Computed values

## the gas-phase ion-pair formation e⁻ + Cu(nacnac)(CO) → Cu(CO)⁻ (as loosely held pieces) + nacnac⁺ (rearranged) + e⁻, nacnac: N,N'-dimethyl-2,4-pentanediiminato
PBE0-D3(BJ)//ωB97X-D3(BJ) results
remark: not checked against measurements; a ground state's spin is unsure
thermochemical onset at 0 K: 7.99 eV

## orthorhombic ReY$_2$C$_2$ (Pnma), structure optimized with r2SCAN, axes chosen so that c > a > b
LAK results
product of bulk resistivity and electron mean free path for current along a, with constant mean free path: 20.0 ×10⁻¹⁶ Ω m²
ρ₀λ product along b (constant mean free path approximation): 27.5 ×10⁻¹⁶ Ω m²
product of bulk resistivity and electron mean free path for current along c, with constant mean free path: 33.5 ×10⁻¹⁶ Ω m²
ρ$_{0λ}$ from the directionally averaged conductivity in the constant-mean-free-path approximation: 25.8 ×10⁻¹⁶ Ω m²

## the gas-phase dissociation InH → In + H
CCSD(T)//ωB97X-D3(BJ) results
remark: not checked against measurements
dissociation energy at 0 K: 2.46 eV

## gaseous FSO3H, name: fluorosulfonic acid
ωB97M-V//ωB97X-D3(BJ) results
E(cation//cation) − E(cation//neutral): -0.72 eV

## pristine Ru(0001), (1-ethyl-1,4-cyclohexadiene)(ethylbenzene)ruthenium adsorbed on a full inhibitor layer of bis(dimethylamino)dimethylsilane (bound by SiMe2(NMe2)2 → SiC6H17N2* + ½ H2; 1.9 per nm²), less one molecule per cell,, 1.57 nm² periodic slab model
transition-state theory on r²SCAN+rVV10 results
remark: not checked against measurements; with estimated vibrations
Arrhenius activation energy E$_a$,des for desorption of the intact molecule, T = 250 °C: 1.66 eV
log10 of the prefactor of molecular desorption in s⁻¹ at 250 °C: 17.2
log10 k$_{des}$ (k$_{des}$ in s⁻¹) for desorption of the intact molecule at 150 °C: -2.7
log10 k$_{des}$ (k$_{des}$ in s⁻¹) for desorption of the intact molecule at 250 °C: 1.1
log10 k$_{des}$ (k$_{des}$ in s⁻¹) for desorption of the intact molecule at 350 °C: 3.7

## low-density amorphous InGaZnO$_4$ (4.75 g/cm³), Ga atom (bonded to 4 O; 3.61 Å from the defect) at an O vacancy (charge 0; the missing O was bonded to 1 In and 2 Zn; nearest metals In at 2.0 Å, Zn at 2.2 Å, Zn at 2.6 Å, Ga at 3.1 Å and Ga at 3.3 Å)
LAK on r²SCAN geometries results
remark: such values missed their lab check; a learned potential made the glass; includes a lasting rearrangement of the glass
⁷¹Ga C_Q: 19.0 MHz

## SiMe3(OMe) adsorbed on α-quartz SiO2(0001) with 9.7 geminal silanols per nm², coverage 0.70 per nm², intact
r²SCAN+rVV10 results
deformation energy of the surface: 0.24 eV
molecular deformation energy on adsorption: 0.03 eV
interaction energy between the distorted adsorbate and distorted surface: -0.94 eV
nonlocal dispersion contribution to the adsorption energy: -0.31 eV

## a shorted capacitor of tetragonal (P4mm) KNbO3 (001) between SrO-ended SrIrO3(001) electrodes, 17 cation planes thick, ending in NbO2, cubic perovskite SrIrO3 strained to fit the film, abrupt single-domain model
r²SCAN+rVV10 results
remark: not checked against measurements
perpendicular strain ε$_⊥$ at the centre of the film, measured from bulk with the same in-plane lattice: -0.8 %
average out-of-plane polar cation–anion displacement in the bulk: 0.14 Å